First-principles data

At the DFT (r2SCAN) level, BAl$_{3}$P$_{3}$As (Pmm2) shows an energy of formation of -0.44 eV/atom.

According to PBEsol+SOC, Fe$_{3}$Ga (Immm) has a net moment of 1.72 μB/atom.

At the DFT-PBEsol level, Pt$_{2}$CuIn (I4/mmm) shows a lowest optical phonon at the zone centre (negative if imaginary) of 98.43 cm⁻¹, a resistivity from phonons at 300 K (in the basal plane) of 4.439 μΩ cm, a resistivity from phonons at 300 K (along c) of 2.612 μΩ cm, an electron-phonon coupling constant λ of 0.146 and an electrons' mean free path at 300 K of 30.16 nm.

At the hybrid DFT (HSE06) level, HfVSi2O7 (C2) (at 1.5 GPa) shows a net moment of 0.27 μB/atom.

According to optB88-vdW, MgPbSSe (C2/m) has a mean electron mass of 0.32 m_e.

According to hybrid DFT (HSE06), Hf$_{3}$VP$_{4}$ (P3m1) (remark: doubtful) has a largest spin moment on one atom of 2.145 μB.

According to rVV10, ZrTaSeTe$_{3}$ (P3m1) (+1% (0001) biaxial strain, out-of-plane dimension fixed) (remark: without LO-TO splitting) has a top optical phonon of 233 cm-1.

According to SCAN+rVV10, Sn$_{2}$TiSe$_{4}$Te$_{2}$ (C2/m) (under an applied pressure of 6 GPa) has a volume of 23.8 Å³/atom.